diffusion of the interstitial H along the (114)[1-10] symmetric tilt grain boundary in C11b MoSi2 / DFT-r2SCAN (remark: not checked against measurements) / point-defect segregation energy from bulk MoSi2 (negative if exothermic) -0.83 eV